{"formula": "aluminium nitride", "case": "P incorporated on the Al sublattice, M_tot = 1 μ_B at q = +1, M_tot = 0 μ_B at q = 0, metastable state at q = +1", "xc": "HSE06", "remark": "one charge is never the lowest (negative U); such energies were too low in their lab check", "vertical PL energy, conduction band electron captured by the defect at q = +1 [eV]": 0.68, "Franck-Condon photoionization energy for electron release from charge 0 [eV]": 3.86, "vertical PL energy, valence band hole captured by the defect at q = 0 [eV]": 1.73, "vertical photoionization energy for hole emission from charge state +1 [eV]": 4.91}
{"formula": "bare TaN(100) in the cubic structure following hydrogen adsorption, 10.4 × 10¹⁴ cm⁻² H added", "case": "0.77 nm² supercell", "xc": "r2SCAN+rVV10", "remark": "a rebuilt layer, which a real surface needn't reach; from a provisional projection; the slab may be too thin; the starting surface has a lower form", "⟨ICOHP⟩ of H–Ta bonds, added H bound to 2 Ta [eV]": -2.53, "average H–Ta ICOBI of added H atoms coordinated to 2 Ta": 0.37}
{"formula": "third transition state (TS3) for H2O2 cleaving the Mo-O bond of the MoO2(OH)-OMoO2OH cluster model of MoO3 in aqueous solution, with the O-O bond of H2O2 retained", "case": "3 further explicit waters, etchant at 1 mol/L, a path on which the metal first binds the new group; at this point: H transfer", "xc": "B3LYP-D4/C-PCM", "molybdenum–oxygen separation along the bond to the leaving group [Å]": 1.915, "imaginary-mode frequency ν_i (magnitude) [1/cm]": 752}
{"formula": "4-layer stack of MoSi2N4 in AbBcBbA CaAbAaC AbBcBbA BcCaCcB stacking", "case": "stacking listed bottom to top, anions in uppercase", "xc": "r2SCAN+rVV10", "remark": "not checked against measurements", "difference in mean electrostatic potential at the atomic sites (layer 2 minus layer 1, counted from the bottom) [mV]": -122.9, "charge transfer (CT) in electrons from lower layer 1 to upper layer 2 [×10¹² cm⁻²]": 2.65, "difference in mean electrostatic potential at the atomic sites (layer 3 minus layer 2, counted from the bottom) [mV]": 128.8, "charge transfer (CT) in electrons from lower layer 2 to upper layer 3 [×10¹² cm⁻²]": -2.67, "difference in mean electrostatic potential at the atomic sites (layer 4 minus layer 3, counted from the bottom) [mV]": 126.1, "charge transfer (CT) in electrons from lower layer 3 to upper layer 4 [×10¹² cm⁻²]": -2.65}
{"formula": "hydroxylated α-Al2O3(0001) surface with 5.1 terminal and 5.1 bridging OH groups per nm²", "case": "surface Al atom (bonded to 3 O, and to Cl of the adsorbate; 1.7 Å below the adsorbate-free surface's top heavy atom) beside reacted SiMe3Cl (split into C3H9Si (on O) and Cl (on Al)), at a coverage of 0.73/nm²", "xc": "r2SCAN on r2SCAN+rVV10 geometries", "remark": "other products may be lower", "ground-state q_Bader(Al) [e]": 2.46, "Bader charge on Al in the core-hole state, including the charge of the hole [e]": 2.88}
{"formula": "gallium(III) arsenide", "case": "pair made of Be incorporated on the Ga sublattice and Te incorporated on the As sublattice, charge 0, C3v symmetry, local vibrational mode: the 2nd highest of 2", "xc": "HSE06 at r2SCAN's lattice", "vibrational wavenumber in the harmonic approximation using a cell with 64 sites and a single k point [1/cm]": 400}
{"formula": "InAl3P4", "sg": "P-43m", "case": "Ru on Al's site, an ordered alloy", "xc": "DD-RSH-CAM", "r_min(Ru–P), charge state q = -2 [Å]": 2.38, "off-center displacement of Ru (charge state -2) [Å]": 0.01}
{"formula": "α-cristobalite SiO2(101) with 4.9 single silanols per nm²", "case": "N atom (in a molecule with no bond to the surface; bonded to 2 C and Mo; accepting an H bond from O; one of 2 alike) of intact adsorbed Mo(NtBu)2(NMe2)2, coverage 0.61 per nm²", "xc": "HSE06 ΔSCF on r2SCAN+rVV10 geometries", "remark": "not checked against measurements", "N 1s chemical shift of binding energy relative to N bonded to 2 C and Mo in free-molecule Mo(NtBu)2(NMe2)2 [eV]": 0.85}
{"formula": "one Bi atom on a free-standing 1H-MoTe2 sheet with an O impurity on one Te site of the upper surface", "xc": "RPBE on r2SCAN+rVV10 geometries", "remark": "the same calculation in r2SCAN+rVV10 missed its lab check", "binding energy at the most stable site, relative to the free atom (positive = bound) [eV]": -0.02, "energy at the penetration transition state, referenced to the free atom [eV]": 3.20, "energy at the most stable site relative to an adatom on the pristine sheet [eV]": 0.02, "energy at the top of the pass-through path measured from the adatom state on the pristine monolayer [eV]": 3.20}
{"formula": "CH2CH2OH adsorbed on Ru(0001) with a precoverage of 2.9 PF3 nm⁻²", "case": "supercell area of 1.02 nm²", "xc": "rev-vdW-DF2", "d_min(C–Ru), adsorbate C to surface Ru [Å]": 2.17, "d_min(H–Ru), adsorbate H to surface Ru [Å]": 2.01, "d_min(O–Ru), adsorbate O to surface Ru [Å]": 2.22, "longest C-H bond length in the adsorbate [Å]": 1.15, "r(C–C) within the adsorbate [Å]": 1.52, "C–O bond length in the adsorbate [Å]": 1.46}
{"formula": "Au at the Cu/TaN coincidence phase boundary, (111) plane of Cu against the Ta-terminated (0001) plane of WC-type TaN", "case": "most compressed Cu site, solute density 1/0.66 nm⁻², coincidence cell 4:3, twist 30°, ε(TaN) = -0.6%, -0.6%", "xc": "r2SCAN", "remark": "not checked against measurements; an idealized interface, with no sites tried inside the TaN", "solute segregation energy, referenced to a substitutional site in bulk Cu (negative values favour segregation) [eV]": -0.01}
{"formula": "surface step Rh(chd)* + O* → Rh(cyclo[CH2CHCHCHCHCH])* + OH* on the Rh(100) surface", "case": "chd: 1,3-cyclohexadiene", "xc": "harmonic transition-state theory on rev-vdW-DF2", "remark": "this method missed its lab check on barriers; a bond is so stretched that an adsorbate may be little more than its pieces; a lower path, on which other bonds change too, may exist", "base-10 logarithm of the per-site reverse rate constant in s⁻¹ at 300 °C and unit coverages": -0.1}